Within HSE06, La_Al-Cl_O in alpha-Al2O3 (remark: Cl_O–La_Al(-1) is lower with its parts further apart; the host may rearrange around Cl_O–La_Al(-1); shallow levels aren't counted) is found to have a lowest stable q of -1 e.

Within r2SCAN+rVV10 with HSE06 band edges, a BiF3 (100)/SrGeO3 (10-1) junction (remark: this method missed its lab check) is found to have a conduction band step from SrGeO3 to BiF3 of -0.39 eV.

Within r2SCAN with spin–orbit coupling, BaCrF4 (I4/mcm) is found to have a Cr orbital magnetic moment (spin quantization axis along c) of -0.010 μB.

Within r2SCAN with spin–orbit coupling, CoNiZnAl (No. 99) is found to have a Co orbital magnetic moment (spin quantization axis along c) of 0.045 μB and a mL(Co) with spins along the a direction of 0.046 μB.

Within r2SCAN with HSE06 band edges, Nb on Ga's site in ZnInGaO4 (R3m) (remark: further charges may be stable) is found to have a (+/2+) charge transition level below the CBM of 0.25 eV.

Within r2SCAN with HSE06 band edges, the N_O defect in Al2SiO5 (No. 58) (Wyckoff position 4g (0.42, 0.64, 0), chemical potential limit giving the lowest defect formation energy) is found to have a formation energy at the VBM for charge state +2 of 0.55 eV.

Within r2SCAN+rVV10, a TaSi2 (10-10)/YGe3 (010) junction (remark: the work of separation and contact potential missed their lab checks) is found to have an ideal work of separation (W_sep) of 2.44 J/m2 and a contact potential difference of -1.10 eV.

Rb3Fe2H9 (No. 194) was studied in r2SCAN shifted to the HSE06 gap, where its refractive index at 589 nm (E ⊥ c) equals 1.66 and its refractive index nc at 589 nm equals 2.17.

Li3Cu4NiO8 (No. 12) was studied in HSE06, where its size of the largest magnetic moment inside any copper atomic sphere equals 1.01 μB, its size of the largest magnetic moment inside any nickel atomic sphere equals 0.90 μB and its size of the largest magnetic moment inside any oxygen atomic sphere equals 0.20 μB.

Conduction electrons in Bi6GeSe10 (No. 166) was studied in r2SCAN with spin–orbit coupling (remark: The undoped crystal's own electrons and holes change the coefficient by 10 μV/K or more up to 10¹⁸ per cm³ at 300 K, up to 10¹⁹ at 600 K and up to 10¹⁹ at 900 K, and the second set's often at heavier doping and lower temperature too. Those values hang on the gap, and on giving electrons and holes the same relaxation time. r2SCAN usually makes a gap too narrow. HSE06 gives these bands a gap of 0.18 eV), where its peak thermoelectric power factor per relaxation time at 300 K for a thermopower magnitude of 100 μV/K or more equals 1.4 ×10¹⁰ W/(m K² s) and its peak thermoelectric power factor per relaxation time at 600 K for a thermopower magnitude of 100 μV/K or more equals 5.0 ×10¹⁰ W/(m K² s).

Within r2SCAN, Er3Al5O12 (Ia-3d) (at 600 K) is found to have a wavenumber below which modes carry 50% of the heat in a polycrystal with 100 nm grains of 58 cm-1 and a wavenumber below which modes carry 90% of the heat in a polycrystal with 100 nm grains of 368 cm-1.

The S_N defect in BaZrN2 (No. 129) (2c site (0.25, 0.25, 0.68), most favorable growth conditions for this defect) was studied in r2SCAN with HSE06 band edges (remark: further charges may be stable), where its formation energy at the VBM for charge state +1 equals -0.30 eV and its formation energy at the VBM for charge state 0 equals 1.77 eV.

Cu3AuGe (No. 63) was studied in r2SCAN, where its main component Vzz of the EFG tensor at Au equals 9.00 ×10²¹ V/m², its quadrupole asymmetry parameter for gold equals 0.92, its Au quadrupolar coupling constant CQ (absolute value) equals 119 MHz and its highest zero-field quadrupole resonance frequency of the Au nuclei equals 67.3 MHz.

The B_i defect in Li3BN2 (No. 14) was studied in r2SCAN with HSE06 band edges (remark: further charges may be stable), where its (+/3+) charge transition level above the VBM equals 2.20 eV, its (0/+) charge transition level above the VBM equals 2.90 eV, its (0/+) charge transition level below the CBM equals 1.80 eV, its (-/0) charge transition level above the VBM equals 2.95 eV and its (-/0) charge transition level below the CBM equals 1.75 eV.

CaY2RhO6 (No. 14) was studied in r2SCAN, where its AU equals 0.70.

Within r2SCAN, Sr2CaPuO6 (P21/c) is found to have a modulus of the Pu atomic spin moment with SO coupling of 0.02 μB and a total spin moment (SOC included) of 0.01 μB per formula unit.